Calculated properties

At the transition-state theory on r2SCAN+rVV10 level, the reaction O-H* + HfCl4 → O-HfCl3* + HCl at a full inhibitor layer of butanethiol (bound by BuSH + OH* → C4H9S* + H2O; 3.3 per nm²) on amorphous HfO2 with 6.7 OH per nm² (1.19 nm² cell, gas at 10 Pa) (remark: not checked against measurements; from a constrained structure, not a true saddle; one patch of a glass that a learned potential made; with estimated vibrations) shows a log10 of the net rate per site in s⁻¹, ignoring competing reactions (150 °C) of 4.0, a log10 of the net rate per site in s⁻¹, ignoring competing reactions (250 °C) of 4.1 and a log10 of the net rate per site in s⁻¹, ignoring competing reactions (350 °C) of 4.0.

At the rev-vdW-DF2 level, CH3CH(CH2)NC* on Ni(111) shows a shortest bond from adsorbate C to surface Ni of 1.88 Å, a longest C-N bond length within the adsorbate of 1.46 Å and a longest C-C bond length within the adsorbate of 1.54 Å.

According to HSE06 (partly with r2SCAN force constants) + T-matrix and Boltzmann transport, interstitial magnesium in zinc-blende aluminum arsenide in F-43m (defects of charge +2 at 1 × 10²⁰ cm⁻³, no scattering by free electrons or holes) (remark: the same calculation in r2SCAN missed its lab check on dopants that give free carriers; the defect's scattering is probably a little low) has a lattice thermal conductivity at 300 K (free paths limited by boundaries to 20 nm) of 6.75 W/(m K), a lattice thermal conductivity at 300 K (free paths limited by boundaries to 100 nm) of 15.2 W/(m K) and a lattice thermal conductivity at 300 K (free paths limited by boundaries to 1000 nm) of 33.2 W/(m K).

At the HISS level, H interstitial near the interfaces of HfO2 on SiO2 on Si(110) (2.7 Å into the amorphous SiO2 from interface 3, the second interface of SiO2 with HfO2, bonded to 1 O at charge +1, bonded to 2 Hf at charge -1, Fermi level at the VBM of Si, against H2 molecules) (remark: one site in one model; not checked against measurements) shows a formation energy (charge 0) of 2.27 eV.